DFT results

KYOS (Pmm2), Cl substituting for O, 12.5% Cl; MS2; computed widest gap near the Fermi level: 2.022 eV; computed gap between filled and empty levels: 0.000 eV
(112̄0) trigonal GaAlBAs₃ surface (P3m1, #156), thickness t = 7.7 Å; DFT-PBE; surface energy: 0.5 J/m²
monoclinic hafnium tungsten oxide (HfWO₄) (P2₁/c, #14), (0 0 1) face, thickness t = 5.1 Å; DFT (LDA); computed band gap: 0.9 eV
cubic Si₃Ge₅ (P4̄3m, #215); DFT (LDA); highest zone-centre vibration of the computed cell: 405.5 cm⁻¹; energy of mixing from Si and Ge in the Fd-3m structure: 8.060 meV/atom
rhombohedral gallium aluminum phosphide (GaAlP₂) (R3m, #160), (112̄0) face, thickness t = 11.7 Å; HSE06@PBE; electron affinity: 4.1 eV
tetragonal Hf₂ZrCN₂ (I4/mmm, #139), neutral carbon vacancy (VC), pure-element reservoirs, 30-atom supercell; DFT-PBEsol (remark: doubtful: it includes the strain energy of another functional's geometry); defect formation energy: 1.7 eV
(1 0 0) rutile CrO₂ surface, thickness t = 6.6 Å; DFT-PBEsol; surface energy: 1.2 J/m²
orthorhombic zinc chloride (ZnCl₂) (Pna2₁, #33), (1 0 0) face, thickness t = 6.4 Å; DFT-PBEsol; surface energy: 0.1 J/m²